Simulation summary

Q: What does DFT-PBEsol give for ScNi5In2 (space group I4/mmm) (on the lattice of ScPd5In2)?
A: The calculated VBM–CBM gap is 0.00 eV.

Task: estimate the DFT-r2SCAN result for HfTaW<sub>2</sub>C<sub>4</sub> (space group C2/m).
Answer: heat of formation -0.43 eV/atom

Q: What does rigid-ion Morse (force field) give for Li<sub>2</sub>BaSiO<sub>4</sub> (space group I-42m)?
A: The bulk modulus B<sub>0</sub> is 82 GPa.

Task: estimate the N12 result for BaIn4As2 (space group C2/m) (remark: doubtful: it includes the strain energy of another functional's geometry).
Answer: heat of formation -0.20 eV/atom

Task: estimate the HISS+SOC result for SrAuBi (space group R3m).
Answer: electronic density of states near the Fermi level (within about 0.2 eV) 0.073 states/eV per atom

Q: What does DFT-r2SCAN give for Rb3SiTe3 (space group C2/m)?
A: The volume per atom is 41.7 Å³/atom.

Task: estimate the optB88-vdW result for ordered Sr<sub>0.5</sub>Ca<sub>0.5</sub>RhIn<sub>4</sub> (space group Pmm2).
Answer: calculated VBM–CBM gap 0.00 eV

Task: estimate the SevenNet-0+D3(BJ) (machine-learned potential) result for Hf<sub>4</sub>O<sub>4</sub>TeS<sub>3</sub> (space group I4mm).
Answer: volume per atom 15.8 Å³/atom